| formula | method | remark | distance from the center of the largest interstitial hole to the nearest nucleus [angstrom] |
|---|---|---|---|
| Σ3 (110) twist grain boundary in fcc Ir | r²SCAN | - | 2.08 |
| Σ79 (10 7 3)[-111] symmetric tilt grain boundary in fcc Cu | r²SCAN | - | 2.02 |
| asymmetric Σ3 (77-2)//(1 1 10) tilt boundary about [1-10] in BCC Ta | r²SCAN | - | 2.06 |
| Σ31 (7-32)[11-2] symmetric tilt grain boundary in bcc W | r²SCAN | - | 2.22 |
| the Σ5 (210)[001] symmetric tilt grain boundary in CsCl-type RuAl | r²SCAN | - | 2.08 |
| Σ85 (13 1 0)[001] symmetric tilt grain boundary in bcc Mo | r²SCAN | may depend on the cell's size | 2.36 |
| [1-10] asymmetric tilt boundary Σ9 (5 5 11)/(1 1 13) in fcc-Rh | r²SCAN | may depend on the cell's size | 2.10 |